First-principles data

Formula & Symmetry & System & Method & Remark & Result \\
\hline
ScCr$_2$AlO$_6$ & R3 & neutral vacancy on the Sc sublattice (VSc), 40 atoms per supercell & MGGAC & - & total spin moment per cell 21 Bohr magnetons; maximum local spin moment 2.877 Bohr magnetons \\
LiCl & P6$_3$/mmc & neutral interstitial H atom (H$_{i}$), 48 atoms per supercell & HLE16 & - & total spin moment per cell 1 Bohr magnetons; maximum local spin moment 0.397 Bohr magnetons \\
Sr3BSbO3 & P63/mmc & Se substituting for Sb, 1 in 6 & WC & doubtful & total spin moment per cell 0.001 Bohr magnetons; maximum local spin moment 0.000 Bohr magnetons \\
CsSiP2O7F & P21 & Sn substituting for P (site 2 of 2), 1 in 8 & PBEsol & - & total spin moment per cell 0.998 Bohr magnetons; maximum local spin moment 0.241 Bohr magnetons \\
MgZn2O3 & P-3m1 & Ag substituting for Zn (site 2 of 2), 1 in 16 & PBEsol & - & total spin moment per cell 0.996 Bohr magnetons; maximum local spin moment 0.362 Bohr magnetons \\
HfZrPtSe$_6$ & Cm & Pt-site Cr (CrPt), dopant: Cr, 16.7% & rVV10 & doubtful: the moment doesn't fit the electron count, so bands are partly filled on this k-mesh & total spin moment per cell 2.816 Bohr magnetons; maximum local spin moment 2.756 Bohr magnetons \\
MgSeO$_3$ & Pnma & O-site P (PO) (site 2 of 2), 1/24 substitution & r²SCAN & - & total spin moment per cell 1 Bohr magnetons; maximum local spin moment 0.339 Bohr magnetons \\
SnSr2O4 & P42/ncm, tetragonal & rhenium on the tin site, 1 in 4 & PBEsol & - & total spin moment per cell 3 Bohr magnetons; maximum local spin moment 1.559 Bohr magnetons \\
NaPbIrH$_6$ & F$\bar{4}$3m & Pb-site Sb (SbPb), 1/4 substitution & r²SCAN & - & total spin moment per cell 1 Bohr magnetons; maximum local spin moment 0.194 Bohr magnetons \\
ZrNbMn$_2$ & Fm$\bar{3}$m & Nb-site Ta (TaNb), 1/8 substitution & r²SCAN & doubtful & total spin moment per cell 4.395 Bohr magnetons \\
hexagonal ZnSe & - & Se-site Bi (BiSe), 1/18 substitution & r²SCAN & - & total spin moment per cell 1 Bohr magnetons; maximum local spin moment 0.215 Bohr magnetons \\
CdC4N2H4Cl2 & C2/m & Te substituting for Cl, 1 in 4 & HLE17 & - & total spin moment per cell 0.997 Bohr magnetons; maximum local spin moment 0.526 Bohr magnetons \\
ordered Ga$_{0.5}$Al$_{0.5}$P$_{0.5}$As$_{0.5}$ & P3m1 & neutral Al on the P site (AlP), 36 atoms per supercell & PBEsol & doubtful: two programs disagree under PBEsol & total spin moment per cell 0.236 Bohr magnetons \\
Ba$_3$InS$_4$Cl & I4/mcm & neutral vacancy on the Ba sublattice (VBa) (10-fold site), 36 atoms per supercell & r2SCAN+D3(BJ) & - & total spin moment per cell 2 Bohr magnetons; maximum local spin moment 0.126 Bohr magnetons \\
In$_5$GaSe$_4$S$_2$ & P3m1 & S-site P (PS) (site 2 of 2), 1/6 substitution & r2SCAN+D4 & - & total spin moment per cell 1 Bohr magnetons; maximum local spin moment 0.323 Bohr magnetons \\
cubic Y2O3 & Ia-3 & H substituting for O, 1 in 24 & BEEF-vdW & - & total spin moment per cell 0.999 Bohr magnetons; maximum local spin moment 0.138 Bohr magnetons \\
Sc$_2$Se$_2$Te & Immm & Te-site Bi (BiTe), 1/9 substitution & r²SCAN & - & total spin moment per cell 1 Bohr magnetons; maximum local spin moment 0.400 Bohr magnetons \\
Fr$_2$GeP$_2$ & Ibam & neutral Ge on the P site (GeP), 30 atoms per supercell & GAM & - & total spin moment per cell 1.001 Bohr magnetons; maximum local spin moment 0.264 Bohr magnetons \\
ordered VCl$_{1.5}$Br$_{1.5}$ & P$\bar{6}$2m & vanadium-site Ti (Ti$_{V}$), dopant: Ti, 25% & HSE06+D3(BJ) & - & total spin moment per cell 7 Bohr magnetons; maximum local spin moment 2.040 Bohr magnetons \\
BaH$_4$O$_2$I$_2$ & C2/c & I-site Te (TeI), 1/8 substitution & AM05 & - & total spin moment per cell 0.999 Bohr magnetons; maximum local spin moment 0.385 Bohr magnetons \\
LaTaO$_4$ & Cmc2$_1$ & Ta-site Pd (PdTa), dopant: Pd, 25% & r²SCAN & - & total spin moment per cell 1 Bohr magnetons \\
CoNi2Cu3Al6 & Cmmm & Fe substituting for Ni, 1 in 4 & HSE06 & doubtful & total spin moment per cell 4.268 Bohr magnetons; maximum local spin moment 1.965 Bohr magnetons \\
TiSn$_3$S$_8$ & P$\bar{3}$m1 & S-site N (NS) (site 3 of 4), 1/24 substitution & r2SCAN+D3(BJ) & - & total spin moment per cell 0.997 Bohr magnetons \\
KNaTiF6 & P312 & neutral Cu interstitial, 27-atom cell & LDA & - & total spin moment per cell 1 Bohr magnetons; maximum local spin moment 0.377 Bohr magnetons \\